At the r2SCAN level, a (310)-oriented surface of tetragonal InTe [I4/mcm] shows a surface energy of 0.20 J/m².

At the r2SCAN level, Zr2KO3 [P63/mmc] shows a computed band gap of 0.00 eV.

According to r²SCAN+rVV10, InSeCl [P21/c] has a shear modulus of 12 GPa and a Young's modulus of 31 GPa.

According to r2SCAN, a (0001)-oriented surface of Hf8Pt2N7 [R3m] has an adsorption energy of F by r2SCAN of -0.08 eV.